DFT results

crystal, case, theory, remark, C_Q (e²qQ/h) of ¹¹⁵In [MHz], quadrupole asymmetry parameter η
a-InGaZnO₄ at a low density of 5.53 g/cm³, "In atom (bonded to 5 O at 2.06 to 2.19 Å), quenched structure 8, no defects", r2SCAN meta-GGA, "such values missed their lab check, which had only other elements; a learned potential made the glass", 204, 0.86